First-principles data

HSEsol gives W3Sn (Pm-3n) a computed energy band gap of 0.00 eV.
r2SCAN+D3(BJ) predicts that NaLi2Sc6Nb3N12 (Fmm2) (remark: doubtful) has a mean clamped-ion dielectric constant of 8.946 and a direction-averaged n(0) of 2.991.
r²SCAN gives O on the F site (next to 1 Zn) in Fr2ZnF4 (I4/mmm) (site fraction 1/20) an a-axis lattice constant of 4.338 Å, a c of 14.91 Å, an average nearest-neighbor distance at the doped site of 1.907 Å and a volume change per atom of 0.408 %.
rev-vdW-DF2 predicts that the (110) surface of MoMnFeAl (F-43m) (4.1 Å slab) has a N(E) within ~0.2 eV of EF of 1.249 states/eV per atom, a DOS spin polarization near EF of -15.61 % and a maximum spin magnetic moment on a single atom of 2.143 μ_B.